Q: What does r2SCAN give for the (100) surface of FeCoNi3 (space group I4mm) (3.7 Å film)?
A: The surface energy is 2.49 J/m2.

Task: estimate the Stillinger-Weber (force field) result for Hg3CdS2Te2 (space group Cm).
Answer: volume 29.0 Å³/atom

Q: What does PBEsol give for the (100) facet of CdZn<sub>3</sub>O<sub>4</sub> (space group I-42m, #121) (4.7-Å-thick slab)?
A: The surface energy is 1.86 J/m2.

Task: estimate the HSE06 result for the (001) facet of cotunnite-type MnF<sub>2</sub> (6.9-Å-thick slab) (remark: not the ground state).
Answer: ionization potential 7.49 eV

Q: What does PBEsol+U give for a neutral Zn interstitial (Zn<sub>i</sub>) in ZnV<sub>2</sub>O<sub>6</sub> (space group Amm2, #38) (36 atoms per supercell)?
A: The largest spin moment on one atom is 1.023 μB.

Q: What does PET-OMAD-S (machine-learned potential) give for Ca substituting for Ba in BaLaTi2O5 (space group P4/mmm) (1 in 4)?
A: The substitution energy is 0.30 eV.

Q: What does optB88-vdW give for a neutral Ti vacancy in MgTiO3 (space group P-1) (30-atom cell)?
A: The net spin moment of the cell is 4 μB and the largest spin moment on one atom is 0.975 μB.

Task: estimate the SCAN+rVV10 result for Si<sub>6</sub>C (space group R3m, #160).
Answer: density of states within about 0.4 eV of the Fermi level 0.064 states/eV per atom